Compound; Case; Method; Remark; ¹¹⁵In quadrupole coupling C_Q (eQV_zz/h) [MHz]; Asymmetry parameter η of the electric field gradient tensor
amorphous In-Zn-O with In:Zn = 2:1; "In atom (bonded to 6 O; 2.76 Å from the defect) at interstitial H (charge +1; as a hydroxyl; nearest metals In at 2.7 Å, In at 2.8 Å, Zn at 2.8 Å, In at 2.9 Å and In at 3.1 Å)"; DFT (r2SCAN); "such values missed their lab check, which had only other elements; a learned potential made the glass"; 117; 0.18
amorphous In-Ga oxide (In:Ga = 2:1); In atom (bonded to 5 O at 2.03 to 2.28 Å), defect-free, quenched sample 4; DFT (r2SCAN); "such values missed their lab check, which had only other elements; a learned potential made the glass"; -203; 0.76